Calculated properties

We ran LDA (VWN) on AgCu₃O₂ (space group R3̄m, no. 166) and found that its theoretical VBM–CBM gap is 0.7 eV.